According to r²SCAN, CaCoRh2B2 (Cmmm, no. 65) has a density of 7.41 g cm⁻³, an energy above the lowest-energy combination of other phases of 55 meV per atom, an atomization energy per atom of 5.54 eV atom⁻¹ and a DOS at the Fermi level of 0.29 per eV per atom.
At the r2SCAN+rVV10 level, AgIn2Te4 (I-4, no. 82) shows a magnetization M of 0.00 μB/atom.
According to r²SCAN, dolomite (CaMg(CO3)2) has a density of 2.88 g cm⁻³, an energy above the lowest-energy combination of other phases of -6 meV per atom and an atomization energy per atom of 5.93 eV atom⁻¹. In the lab, it shows a density of 2.87 g/cm³ (dolomite).
At the r²SCAN level, Cu2Al3AsSe4 (P-4m2, no. 115) shows a heat of formation of -0.72 eV atom⁻¹.